Simulation summary

zincblende GeSi, iron incorporated on the silicon sublattice, ordered cell, defect charge -2, 2S = 4 | PBEsol (remark: its small supercell probably lowers the symmetry; sensitive to a small gap between the defect's levels) | on-site force constant of Fe along the softest direction: 10.0 eV/Å² | on-site IFC of Fe (intermediate axis): 11.0 eV/Å² | on-site spring constant k_max of iron in the direction of greatest stiffness: 11.8 eV/Å²